We ran r2SCAN+U+rVV10 on Br5CaKMn (C2/c, no. 15) and found that its volume is 33.8 Å³/atom.

When B8CaH4O15 (P21, no. 4) is calculated with r2SCAN meta-GGA, the mean electron effective mass is 0.66 m_e.

When CsNdS2 (P63/mmc, no. 194) is calculated with r2SCAN+rVV10, the hole mass (in the ab plane) is 1.1 m_e and the hole mass (along c) is 7.7 m_e.

We ran r2SCAN meta-GGA on Au4In2Pd (Cmmm, no. 65) and found that its electrons per atom (filled shells, Pd 4d) is 9.4, its band centre from the Fermi level (filled shells, Pd 4d) is -2.79 eV, its electrons per atom (filled shells, Au 5d) is 9.7, its band centre from the Fermi level (filled shells, Au 5d) is -4.78 eV, its electrons per atom (filled shells, In 5s) is 1.3 and its band centre from the Fermi level (filled shells, In 5s) is -5.81 eV.